DFT results

baddeleyite-type hafnia, -0.75% biaxial strain in the (001) plane / PBEsol / strain energy 1.894 meV atom⁻¹ / mean in-plane stress (negative in compression) -3.357 GPa
trinickel silicide (Pm-3m), +2.4% biaxial strain in the (111) plane / PBE / volume 11.1 Å3/atom